reaction NiCp(NO)* → Ni(cyclo[CCHCHCHCH])(NO)* + H* on Ni/Si-terminated NiSi(111) precovered with 5.2 Cl per nm², 1.16 nm² cell by optB88-vdW//rev-vdW-DF2 (remark: the same calculation in rev-vdW-DF2 missed its lab check on clean surfaces' barriers; the layer rearranges into a higher form than its reference, and a lower one may exist; the barrier may be too high, as the path starts above the reactants' lowest state; the search may have missed a lower arrangement of the layer) → reaction barrier measured from the adsorbed reactant 2.44 eV
hydroxylated α-Al2O3(0001) surface with 15.3 bridging OH groups per nm², intact adsorbed SiH(NMe2)3, coverage 0.73 per nm² by r²SCAN on r²SCAN+rVV10 geometries → change in the vacuum energy level from the adsorbate-free to the adsorbate-covered surface 0.41 eV
Si(CH3)3(OCH(CH2N(CH3)2)(CH3)) adsorbed on Cu(111) by rev-vdW-DF2 (remark: this method missed its lab check) → ΔE_ads (negative for stable adsorption) -0.94 eV, formation energy with respect to gaseous CH4, NH3, H2O, SiH4 and H2 3.48 eV
[Ba(C6H4O2)(OH)(H2O)6]⁻ anion in water, distorted capped square antiprismatic, singlet, ligand bound by 2 phenolic O; ligand, in any protonation state: catecholate by B3LYP-D4/C-PCM with no outer waters → largest harmonic vibrational wave number ν̃ 3849 cm-1